First-principles data

CaMoO3 in Pnma by r2SCAN+U with independent particles and r2SCAN+U's gap, where absorption reaches 1 per μm (remark: by direct transitions alone, 0.22 eV above the indirect gap) => threshold energy hν for an absorption coefficient of 1 per micron 1.48 eV
chalcopyrite LiInSe2 in I-42d by r2SCAN with independent particles and HSE06's gap, where absorption reaches 1 per μm => threshold energy hν for an absorption coefficient of 1 per micron 2.78 eV
CuAlGeSe4 in I-4, tetragonal by r2SCAN+rVV10 with independent particles and HSE06's gap, where absorption reaches 1 per μm (remark: by direct transitions alone, 0.14 eV above the indirect gap) => threshold energy hν for an absorption coefficient of 1 per micron 2.16 eV
fingerite (Cu11V6O26), gap: HSE06, wavelength: 589, thickness: 500 by r2SCAN+U with independent particles and HSE06's gap, where absorption reaches 1 per μm (remark: by direct transitions alone, 0.03 eV above the indirect gap) => threshold energy hν for an absorption coefficient of 1 per micron 3.28 eV